Silver replacing palladium (Ag_Pd) (site 4 of 4) in Fe2Pd9Bi in P4/mmm (1 of 18 replaced) was studied in r2SCAN+rVV10, where its DOS within ~0.4 eV of E_F equals 0.627 states/eV per atom, its spin polarization ratio near the Fermi energy equals -43.80 %, its cell spin magnetic moment equals 18.12 μB and its largest local magnetic moment (spin contribution) equals 3.650 μB.
Within PBEsol, iron replacing bismuth (Fe_Bi) in Ba4ScBi3O12 in Im-3m (1 of 6 replaced) is found to have a DOS within ~0.4 eV of E_F of 0.146 states/eV per atom, a spin polarization ratio near the Fermi energy of -11.46 %, a cell spin magnetic moment of 3.487 μB and a largest local magnetic moment (spin contribution) of 2.970 μB.
The neutral boron interstitial (B_i) in BaCa4Zn in P4/mmm (24-atom simulation cell) was studied in r2SCAN, where its DOS within ~0.4 eV of E_F equals 1.038 states/eV per atom.
Sc4AuAg2In in R-3m was studied in HSE06, where its DOS within ~0.4 eV of E_F equals 0.532 states/eV per atom.
Within TPSS, Ta4ScV7 in P2/m (distant dopant pair) (remark: doubtful: the average over energy may be far from the value at the Fermi level itself, and can even change the other way) is found to have a DOS within ~0.4 eV of E_F of 1.371 states/eV per atom.
Within MS-B86bl, a neutral silver antisite on the copper site (Ag_Cu) in Pd3AgCu2 in P4/mmm (24-atom simulation cell) is found to have a DOS within ~0.4 eV of E_F of 1.048 states/eV per atom.
Y2PtCu4Ga3 in P-4m2 was studied in HSE12s, where its DOS within ~0.4 eV of E_F equals 0.429 states/eV per atom.
Within r2SCAN+rVV10, a neutral vacant copper site (Va_Cu) (next to 3 Co and 9 Cu) in CoNiCu2 in P3m1 (36-atom simulation cell) is found to have a DOS within ~0.4 eV of E_F of 0.709 states/eV per atom, a spin polarization ratio near the Fermi energy of -58.94 %, a cell spin magnetic moment of 23.04 μB and a largest local magnetic moment (spin contribution) of 2.004 μB.
A neutral arsenic antisite on the zirconium site (As_Zr) (15-fold site) in HfZr2Pd4As4 in P1 (33-atom simulation cell) was studied in PBEsol, where its DOS within ~0.4 eV of E_F equals 0.289 states/eV per atom.
AlB2-type VB2 was studied in HSE06, where its DOS within ~0.4 eV of E_F equals 0.297 states/eV per atom.
Sr2PdAg in P2_1/m was studied in HSE06, where its DOS within ~0.4 eV of E_F equals 0.413 states/eV per atom.
Within PBEsol, a neutral vacant palladium site (Va_Pd) in Pd4Au3Al in I4/mmm (32-atom simulation cell) is found to have a DOS within ~0.4 eV of E_F of 0.350 states/eV per atom.